Computed values

According to r2SCAN meta-GGA, NiAl (space group Pm-3m) (in tension along [100], other stresses relaxed) (remark: past the first instability in r2SCAN) has a d(Ni–Ni) (most elongated Ni–Ni bond, tensile strain ε = 55%) of 4.434 angstrom, a d(Ni–Ni) (most elongated Ni–Ni bond, tensile strain ε = 57.5%) of 4.505 angstrom, a d(Ni–Ni) (most elongated Ni–Ni bond, tensile strain ε = 60%) of 4.577 angstrom, a d(Ni–Ni) (most elongated Ni–Ni bond, tensile strain ε = 62.5%) of 4.648 angstrom, a d(Ni–Ni) (most elongated Ni–Ni bond, tensile strain ε = 65%) of 4.720 angstrom and a d(Ni–Ni) (most elongated Ni–Ni bond, tensile strain ε = 67.5%) of 4.791 angstrom.